- lutetium monosilicide (LuSi) [Pnma], (0 0 1) facet: DFT (PBE) work function 3.45 eV
- PbO2 [Fm-3m], (111) surface: r2SCAN+rVV10 work function 7.19 eV
- LaPdGe [P63/mmc], (11-23) facet: DFT (r2SCAN) work function 3.43 eV
- LaIr3B2 [C2/m], (001) surface: DFT (r2SCAN) work function 1.92 eV
- ZrNbGe [Pnma], (0 0 1) facet: DFT (r2SCAN) work function 3.92 eV
- Ca3La8N9H2 [C2/m], (0 1 0) facet: r2SCAN+rVV10 work function 2.21 eV
- BaSrPtBi [F-43m], (1 1 0) facet: DFT (r2SCAN) work function 3.47 eV
- VW [P4/nmm], (0 0 1) facet: DFT (PBE) work function 3.75 eV